ZnScMg2 [F-43m] | PBEsol | electronic DOS in a window of about ±0.4 eV centered on the Fermi energy: 0.429 states/eV per atom
CoMn2Ba3O9 [R3m], neutral V_Ba (site 1 of 3), 30-atom cell, from the pure elements | r²SCAN | defect formation energy: 9.00 eV
Hg4MgTe5 [R3m], (010) surface plane, 6.9 Å film | AM05 (remark: doubtful: it includes the strain energy of another functional's geometry) | γ_surf: 0.23 J/m2
FeAlCa6O2 [Fm-3m] | r²SCAN | heat of formation: -1.13 eV atom⁻¹
Ti2NbAl9 [Immm], (001) surface, 5.7 Å film | r2SCAN+rVV10+SOC | work function: 4.47 eV
WSSe [Pm], ultrathin sheet, 2 layers | rVV10 | cleavage energy Ecl: 0.48 J/m2
Sn3TaSSe7 [P3m1], Y_Ta, 1 in 4 | r2SCAN+D3(BJ) | length of lattice vector a: 3.764 Å | lattice parameter c: 24.68 Å | average bond length at the dopant site (6 nearest neighbors): 2.795 Å | relative change in volume per atom: 1.825 %
VCa2O4 [Pbam] | PBEsol | atomic volume: 11.7 Å³ per atom
Sn2Ag5Pd [P3m1], neutral V_Sn (next to 3 Ag, 3 Pd and 6 Sn), 32-atom cell | HSE06 | electronic DOS in a window of about ±0.4 eV centered on the Fermi energy: 0.296 states/eV per atom
Co2Fe [C2/m] | SOGGA | magnetic moment per atom: 2.01 μB/atom
LaNi2Zn5 [Immm], (010) surface, 3.6 Å film | r²SCAN | nearest-neighbor distance averaged over all atoms: 2.515 Å | height difference between the highest and lowest nuclei in the film: 2.486 Å | closest atom–atom distance: 2.438 Å
TaW5Au2 [P-4m2] | EAM (force field) | G_VRH: 112.8 GPa | Young's modulus (Voigt–Reuss–Hill average): 300.8 GPa | max. Γ phonon freq. (computed cell): 257.9 1/cm | E_mix (ref. W3Au and Ta3Au, both Pm-3n): -5.940 meV atom⁻¹ | Poisson's ratio (Hill): 0.333 | vL (polycrystal): 5.015 km s⁻¹
Al2InP2As [Cm], (010) surface plane, 6.0 Å film | r²SCAN | γ_surf: 0.91 J/m2
Al2Sr3Ge4 [C2/m], (110) surface plane, 11.8 Å film | HSE06 (remark: doubtful: the differences between the cells may be largely numerical noise or rounding) | work function: 3.06 eV
NiPt2Co [Pmm2], (110) surface plane, 4.3 Å film | PBEsol | work function: 5.47 eV
AlMn3Cr2 [P4/mmm] | PBEsol (remark: without LO-TO splitting) | highest-frequency Γ mode without LO–TO splitting: 377 1/cm
MgSb2P2O10 [P1], Ge_P (site 1 of 2), 1 in 6 | r2SCAN+D3(BJ)-ATM | energy of substitution: 3.35 eV
Pd3La3Ge [Imm2], (010) surface plane, 8.6 Å film | r2SCAN+SOC | electronic DOS in a window of about ±0.2 eV centered on the Fermi energy: 0.688 states/eV per atom
Zr5Sn3Si [P63/mcm], neutral Si-on-Sn antisite, 36-atom cell, from the pure elements | LDA (remark: doubtful: it includes the strain energy of another functional's geometry) | defect formation energy: 0.18 eV
In7P6As [Cm] | r²SCAN | heat of formation: -0.38 eV atom⁻¹
Al2InPSb2 [P3m1], (11-20) surface plane, 4.3 Å film | HISS | calculated lowest direct bandgap: 2.515 eV
ScIn2N3 [Immm], (010) surface, 11.6 Å film | HSEsol | calculated lowest direct bandgap: 1.594 eV
PbBiAsO6 [P312] | r²SCAN | atomic volume: 14.4 Å³ per atom
chalcopyrite magnesium silicon diphosphide, Ru_Si, 1 in 10 | HSE06 | length of lattice vector a: 5.698 Å | lattice parameter c: 10.24 Å | average bond length at the dopant site (4 nearest neighbors): 2.250 Å | relative change in volume per atom: 0.306 %